Calculated properties

## 4H-silicon carbide [P6_3mc, No. 186], point defect S_Si, 4H polytype, charge -1, spin 1/2, on the quasi-cubic site of Si, about Cs symmetry, nucleus: Si with 4 C at 1.88 to 1.89 Å, 3.47 Å from the atom with the most spin, mean of 2 alike
PBEsol on HSE06 geometries results
remark: rough, as it's sensitive to the k-mesh; the isotropic part lacks core polarization
²⁹Si isotropic hyperfine coupling constant: -13.9 MHz
anisotropic part b of the silicon-29 hyperfine interaction (where A∥ = a + 2b): -0.16 MHz

## silicon, (Te_Si–O_i) defect complex, charge +1, spin 1/2, about Cs symmetry, nucleus: Si with 3 Si at 2.32 to 2.35 Å and 1 Te at 2.68 Å, with the most spin, mean of 2 alike
HSE06 results
remark: probably depends on the cell's size; the isotropic part lacks core polarization
²⁹Si isotropic hyperfine coupling constant: -28.0 MHz
anisotropic part b of the silicon-29 hyperfine interaction (where A∥ = a + 2b): -13.4 MHz

## β-silicon nitride, vanadium substitutional on Si, charge 0, spin 1/2, about Cs symmetry, nucleus: Si with 4 N at 1.72 to 1.73 Å, 3.08 Å from the atom with the most spin
DD-PBE0 on HSE06 geometries results
remark: the isotropic part lacks core polarization
²⁹Si isotropic hyperfine coupling constant: -15.1 MHz
anisotropic part b of the silicon-29 hyperfine interaction (where A∥ = a + 2b): -1.40 MHz